Calculated properties

At the PBEsol ΔSCF on r2SCAN+rVV10 geometries level, an F atom (in C4F5; bonded to C; F-C 1.30 Å) of reacted hexafluorobutadiene (split into C5H3F5 (with CH3 from the slab, with no bond to the surface) and F (on Si)) on amorphous SiO2 with 4.1 Si-CH3 per nm² (coverage 0.69 per nm²) (remark: not checked against measurements; one small patch, and a learned potential made the glass; other products may be lower) shows a F 1s binding energy shift with respect to the F–C (1.35 Å) F of the free C4F6 molecule of -0.15 eV.
At the r2SCAN ΔSCF level, an O atom (neighbours Ga at 1.85 Å (which has 4 O), Ga at 1.92 Å (4 O), In at 2.10 Å (6 O); 2.37 Å from the defect) at interstitial H (charge -1; as H on metal; nearest metals Ga at 1.7 Å, Zn at 1.8 Å, Zn at 2.3 Å, Ga at 2.4 Å and Ga at 3.5 Å) in amorphous In-Ga-Zn oxide (In:Ga:Zn = 1:1:2) (remark: not checked against measurements; a learned potential made the glass; usually not the lowest form at this charge; without the cell's charged background, about 0.2 eV higher per unit of positive charge) shows an O 1s core-level binding energy shift relative to the O average in the defect-free film of -0.16 eV.
According to PBEsol on HSE06 geometries, Re substituting for Ga (ReGa) in InGaZnO4 (indium gallium zinc oxide) (space group #10) (Ga and Zn ordered in rows, charge +1, spin 3/2, about C1 symmetry, nucleus: In with 6 O at 2.13 to 2.25 Å, 3.7 Å from the atom with the most spin) (remark: the sign means little, as η is near 1) has a NQCC of ¹¹⁵In of -160 MHz.
According to r2SCAN+rVV10, the etch step (*Si)2(*SiH)SnH + HCl(g) → (*Si)(*SiH)SnHCl + *SiH (HCl breaking the Sn-Si back bond; Sn in place of the reacting Si atom) on (2×1) Si(100) with one hydrogen atom chemisorbed on each atom of the surface dimers (1.18 nm² cell) has a ZPE correction to E_ads (before reaction) of 0.03 eV and a zero-point energy difference, product minus isolated reactants of 0.05 eV.
According to optB86b-vdW on r2SCAN geometries, Sn in solid solution in HfN (hafnium(III) nitride) (space group #225) (rich limits set by the pure elements or spontaneous vacancies, ignoring other compounds) (remark: the same calculation in r2SCAN missed its lab check) has a Hf-rich equilibrium activation enthalpy of diffusion via V_Hf, with its most stable site as the zero of energy of 5.45 eV, an activation energy for N-vacancy-mediated diffusion at equilibrium under Hf-rich conditions, referenced to the most stable site of 4.01 eV, an activation energy for Hf-vacancy-mediated diffusion at equilibrium under N-rich conditions, referenced to the most stable site of 3.79 eV and a N-rich equilibrium activation enthalpy of diffusion via V_N, with its most stable site as the zero of energy of 8.99 eV.
According to r2SCAN-D4//ωB97X-D3(BJ), the gas-phase abstraction Ru(cod)(CO)3 + H → Ru(cyclo[CH2CH2CHCHCH2CHCHCH])(CO)3 + H2 (cod: 1,5-cyclooctadiene) (remark: the same calculation in ωB97M-V missed its lab check on activation energies) has a H(TS) − H(separated reactants) at 298 K on the doublet (S = 1/2) surface of -19.5 kJ/mol.
At the r2SCAN+rVV10//rev-vdW-DF2 level, dissociation of adsorbed MoI4 into MoI3* and I* on Si-terminated Mo3Si(110) bearing 7.4 CH3 per nm² (1.35 nm² cell) (remark: the same calculation in rev-vdW-DF2 missed its lab check on clean surfaces' barriers; the layer has a lower arrangement that the search missed; the layer rearranges into a higher form than its reference, and a lower one may exist; only an estimate, as no saddle converged; it binds differently on the clean surface) shows a difference in gas-referenced transition-state energy between the covered and clean surfaces (covered − clean) of 3.24 eV.
At the HSE06 ΔSCF level, an added S atom (bonded to 1 H at 1.34 Å and 1 Si at 2.15 Å with an angle of 92°; 0.5 Å into the amorphous SiO2 from the interface) at a Si dangling bond (backed by three Si, a centre of the Pb family) with added SH (charge 0; 0.3 Å into the amorphous SiO2 from the interface) in a stack of SiO2 on Si(001) (model 3) (remark: atoms' shifts narrowly missed their lab check; one small model of the interface) shows a S 2p3/2 BE (vs. Si VBM, calibrated to one measured peak) of 161.87 eV.
At the LAK on r2SCAN geometries level, an O atom (bonded to 3 In and 1 Zn; 3.17 Å from the defect) at an O vacancy holding one H (charge -1; as H on metal; the missing O was bonded to 1 In, 1 Ga and 2 Zn; nearest metals Ga at 1.7 Å, Zn at 1.9 Å, Zn at 1.9 Å, In at 2.6 Å and Ga at 3.2 Å) in amorphous In-Ga-Zn oxide (In:Ga:Zn = 4:2:3) (remark: such values missed their lab check; a learned potential made the glass; metals trap two of the electrons, and in HSE06 such forms are almost never as stable as charge +1) shows a ¹⁷O NMR quadrupolar coupling parameter C_Q of 2.91 MHz.
According to RPBE, B diffusion along the Σ13 symmetric tilt grain boundary of bcc Mo with boundary plane (431) and tilt axis [-111] (remark: the same calculation in r2SCAN missed its lab check) has an E(substitutional B) − E(most stable B state there) of 1.09 eV and an excess energy of B on an interstitial site over the most favorable B configuration there of 0.00 eV.
At the DD-r2SCAN level, Na on In's site in zinc-blende InP (space group F-43m) (net spin 1 μB at charge -1 and 0 μB at charge -2) (remark: from an extrapolated curve; such values missed their lab check) shows an energy released on relaxing charge state -1 from the equilibrium geometry of charge state -2 to its own of 0.24 eV and a HR factor, q = -1, starting at the q = -2 geometry of 18.
At the HSE06 level, C substituting for N next to a missing N atom (CN–VN) in hexagonal boron nitride (at the measured lattice, charge +1, spin 1/2, about Cs symmetry, nucleus: N with 3 B at 1.41 to 1.47 Å, 2.48 Å from the atom with the most spin) shows a ¹⁴N A-tensor eigenvalue of smallest magnitude of -0.45 MHz, a ¹⁴N A-tensor eigenvalue of intermediate magnitude of -1.03 MHz, a largest-magnitude principal value of the ¹⁴N hyperfine tensor of 6.36 MHz and a core-polarization correction to the ¹⁴N Fermi-contact hyperfine coupling of -2.47 MHz.
At the r2SCAN+rVV10 level, a single Mo adatom on Ru(0001) with Mg in a quarter of its top layer (remark: not checked against measurements; the program warned about an electronic state; the slab's magnetism may be an artefact; the added element's arrangement is assumed) shows an adatom migration barrier for hopping in the most favorable direction of 2.422 eV.
At the PBEsol ΔSCF on r2SCAN+rVV10 geometries level, a surface W atom (bonded to 10 W, and to Hf of the adsorbate; level with the adsorbate-free surface's top heavy atom; one of 2 alike) beside intact adsorbed HfCp(NMe2)3 on pristine tungsten (110) substrate (coverage 0.88 per nm²) (remark: its lab check passed, but had no case like this; partly dissociated, with a bond stretched by over 18%) shows a W 4f7/2 core-level binding energy relative to EF (calibrated against one experimental peak) of 30.93 eV and a binding energy offset of the tungsten 4f7/2 photoemission peak from the substrate's own peak of -0.46 eV.
At the G0W0@ωB97X-D3(BJ)//ωB97X-D3(BJ) level, gaseous Al(NEt2) (name: (diethylamido)aluminium) (remark: not checked against measurements) shows a binding energy of occupied level 8, counted from the highest, with levels of like energy grouped of 15.4 eV, a binding energy of occupied level 9, counted from the highest, with levels of like energy grouped of 16.0 eV, a binding energy of occupied level 10, counted from the highest, with levels of like energy grouped of 16.2 eV, a binding energy of occupied level 11, counted from the highest, with levels of like energy grouped of 19.5 eV, a binding energy of occupied level 12, counted from the highest, with levels of like energy grouped of 20.3 eV and a binding energy of occupied level 13, counted from the highest, with levels of like energy grouped of 23.0 eV.
According to r2SCAN+rVV10, (Li, Ta)-codoped GaN in the rocksalt structure (16.7% and 16.7% of cation sites, respectively) (stress-free, one quasi-random Ga32Li8Ta8N48 cell) (remark: not checked against measurements) has a lattice parameter a of 4.265 angstrom.
According to PBEsol on r2SCAN+rVV10 geometries, a free-standing (001) slab of polar orthorhombic (Pca21) Hf0.5Zr0.5O2 with 6 cation layers (polar axis c, Hf and Zr in alternate planes, 1×2 cell, with 2 × (OH⁻ added on the positive face and H⁺ added on the negative face), doped with 1 Ta for Hf and 1 N for O per 53 Å² cell, dopants in the outermost cation layer at the polarization's negative face) (remark: not checked against measurements; sensitive to the arrangement of H) has a change in E_vac(positive polar face) − E_vac(negative polar face) due to doping of -1.01 eV.
According to r2SCAN, a Zn atom (with a share of the trapped electrons; neighbours O at 1.95, 2.07 and 2.10 Å; nearest metal Ga at 2.43 Å; 1.54 Å from the defect) at an O vacancy (charge 0; the missing O was bonded to 1 Ga and 2 Zn; nearest metals Ga at 1.4 Å, Zn at 1.5 Å, Zn at 1.8 Å, Ga at 3.3 Å and Ga at 3.4 Å) in non-crystalline Ga-Zn oxide of metal composition Ga:Zn = 1:1 (remark: such values missed their lab check; a learned potential made the glass) has a ⁶⁷Zn quadrupolar coupling constant C_Q of -23.7 MHz and an EFG asymmetry parameter η of 0.58.
At the rev-vdW-DF2 level, atomic Si adsorbed on Ni-terminated δ-Ni2Si(100) (axes b < a < c) precovered with 15.3 Si per nm² (1.05 nm² cell) (remark: this method missed its lab check on clean surfaces) shows a ΔEf [SiH4(g)/H2(g) reference] of 0.15 eV.
At the RPBE//r2SCAN+rVV10 level, the etch step H2O2(g) → H2O (near the surface, with no covalent bond to it) + O (on a further C and a further H), with the surface's C-H parted (the first reaction of H2O2 near the C-C dimer bond of (*C)2(*CH)CH) on diamond(100)-2×1 with two H per surface dimer, one on each atom (1.01 nm² cell) (remark: r2SCAN+rVV10 missed its lab check on barriers; another bond may react more easily) shows a barrier height measured from the adsorbed state of 1.23 eV, a relative energy of the transition state, with the separated reactants as zero of 1.32 eV, a transition-state energy relative to the final state, ETS − EFS of 3.80 eV and an Ea,overall (largest rise from any state to a later one) of 1.32 eV.
According to r2SCAN ΔSCF on r2SCAN+rVV10 geometries, a surface Al atom (bonded to 5 O, and to O of the adsorbate; 3.4 Å below the adsorbate-free surface's top heavy atom) beside reacted OH (turned into H2O (with H from the slab, on Al)) on am-Al2O3 with a surface OH concentration of 7.2 per nm² (coverage 0.90 per nm²) (remark: its lab check passed, but had no case like this; one small patch, and a learned potential made the glass; the surface is metastable, as it has a lower form; other products may be lower) has a binding energy offset of the aluminum 2p3/2 photoemission peak from the substrate's own peak of 0.03 eV, an Al 2p3/2 core-level shift excluding final-state screening, relative to the same line of the substrate of -0.07 eV and a final-state contribution to the Al 2p3/2 core-level shift relative to the substrate peak of 0.10 eV.
At the PBEsol level, Ruddlesden-Popper Sr4Ti3O10 with 2 K for Sr and 2 Ta for Ti in 2 formula units (lowest arrangement found, stress-free, space group C2) (remark: not checked against measurements; the Ruddlesden-Popper cell can't hold tilts that may lower it) shows a calculated VBM–CBM gap of 2.1 eV.
According to r2SCAN+rVV10//rev-vdW-DF2, the elementary step Si2H6(ads) + I(ads) → SiH3SiH2(ads) + HI(ads) on tetragonal MoSi2(110) (Mo/Si termination) (remark: not checked against measurements; an adsorbate has partly split) has a surface reaction energy ΔE, each adsorbate in its own cell of 0.88 eV.
According to LDA, Ca-Nb co-doped wurtzite GaN with 8.33% Ca and 4.17% Nb on the cation sites (stress-free, one quasi-random Ga42Ca4Nb2N48 cell) (remark: not checked against measurements) has a lattice parameter a of 3.213 angstrom and a c lattice parameter of 5.183 angstrom.